Computed values

compound, symmetry, method, heat of formation [eV per atom]
InLi3P2, No. 122, r2SCAN meta-GGA, -0.71
BCCa2F3, No. 127, r²SCAN+rVV10, -2.91
Ge2LaRh, No. 63, r2SCAN meta-GGA, -0.93
Ca2Pt2Si, No. 43, r2SCAN meta-GGA, -1.09
N2NaRe, No. 11, r2SCAN meta-GGA, -0.26
PdPtZn6, P4/mmm, r2SCAN meta-GGA, -0.41
SrLaPtAs, R3m, r²SCAN+rVV10, -1.24
O5Sr2Ti2, No. 123, DFT (PBEsol), -3.02